Simulation summary

monoclinic HfO2 (P21/c), Rh on Hf's site, net spin 2 μB at charge +1 and 1 μB at charge 0 by DD-r²SCAN (remark: the spin is unsure; such values missed their lab check) => free-to-bound emission linewidth at 0 K (electron capture in charge state +1) 0.47 eV